{"compound": "amorphous In-Ga-Zn-O (In:Ga:Zn = 2:1:1)", "system": "In atom (neighbours O at 2.09, 2.10, 2.10, 2.14 and 2.17 Å; nearest metal Zn at 3.02 Å; 4.47 Å from the defect) at an O vacancy holding one H (charge 0; as H on metal; the missing O was bonded to 1 In, 1 Ga and 1 Zn; nearest metals Ga at 1.7 Å, Zn at 1.9 Å, In at 2.5 Å, In at 3.7 Å and In at 3.9 Å)", "method": "HSE06 on r2SCAN geometries", "remark": "not checked against measurements; a learned potential made the glass; it may ionize in a larger cell; this method's Ga and In couplings were 30 to 70% too small in two measured radicals; the isotropic part lacks core polarization; this form is never the stable one in HSE06", "¹¹⁵In isotropic hyperfine coupling constant [MHz]": 42.7, "¹¹⁵In hyperfine interaction along the principal axis of weakest coupling [MHz]": 40.8, "¹¹⁵In hyperfine interaction along the principal axis of second-strongest coupling [MHz]": 41.0, "largest-magnitude principal value of the ¹¹⁵In hyperfine tensor [MHz]": 46.5}
{"compound": "amorphous InGaZnO4 of low density (5.53 g/cm³)", "system": "In atom (neighbours O at 2.08, 2.11, 2.12, 2.12 and 2.15 Å; nearest metal Zn at 3.05 Å; 4.89 Å from the defect) at an O vacancy holding one H (charge 0; as H on metal; the missing O was bonded to 1 In, 1 Ga and 1 Zn; nearest metals Ga at 1.7 Å, Zn at 2.2 Å, In at 2.6 Å, Zn at 3.1 Å and Zn at 3.5 Å)", "method": "HSE06 on r2SCAN geometries", "remark": "not checked against measurements; a learned potential made the glass; this method's Ga and In couplings were 30 to 70% too small in two measured radicals; the isotropic part lacks core polarization; this form is never the stable one in HSE06", "¹¹⁵In isotropic hyperfine coupling constant [MHz]": 46.9, "¹¹⁵In hyperfine interaction along the principal axis of weakest coupling [MHz]": 45.0, "¹¹⁵In hyperfine interaction along the principal axis of second-strongest coupling [MHz]": 45.5, "largest-magnitude principal value of the ¹¹⁵In hyperfine tensor [MHz]": 50.1}
{"compound": "In-Ga-O in the amorphous phase (In:Ga at. ratio 1:5)", "system": "In atom (neighbours O at 2.15, 2.15, 2.18, 2.20, 2.26 and 2.41 Å; nearest metal Ga at 2.98 Å; 4.31 Å from the defect) at an O vacancy holding one H (charge 0; as H on metal; the missing O was bonded to 4 Ga; nearest metals Ga at 1.9 Å, Ga at 2.1 Å, Ga at 2.5 Å, Ga at 2.5 Å and Ga at 2.6 Å)", "method": "LAK on r2SCAN geometries", "remark": "not checked against measurements; a learned potential made the glass; it may ionize in a larger cell; the isotropic part lacks core polarization; this form is never the stable one in HSE06", "¹¹⁵In isotropic hyperfine coupling constant [MHz]": 150, "¹¹⁵In hyperfine interaction along the principal axis of weakest coupling [MHz]": 146, "¹¹⁵In hyperfine interaction along the principal axis of second-strongest coupling [MHz]": 147, "largest-magnitude principal value of the ¹¹⁵In hyperfine tensor [MHz]": 157}
{"compound": "In-Ga-O in the amorphous phase (In:Ga at. ratio 1:1)", "system": "In atom (neighbours O at 2.06, 2.09, 2.10, 2.20 and 2.26 Å; nearest metal Ga at 3.08 Å; 4.66 Å from the defect) at an O vacancy (charge +1; the missing O was bonded to 1 In and 2 Ga; nearest metals Ga at 1.6 Å, In at 2.1 Å, Ga at 2.8 Å, In at 3.4 Å and Ga at 3.5 Å)", "method": "HSE06 on r2SCAN geometries", "remark": "not checked against measurements; a learned potential made the glass; this method's Ga and In couplings were 30 to 70% too small in two measured radicals; the isotropic part lacks core polarization", "¹¹⁵In isotropic hyperfine coupling constant [MHz]": 127, "¹¹⁵In hyperfine interaction along the principal axis of weakest coupling [MHz]": 125, "¹¹⁵In hyperfine interaction along the principal axis of second-strongest coupling [MHz]": 125, "largest-magnitude principal value of the ¹¹⁵In hyperfine tensor [MHz]": 133}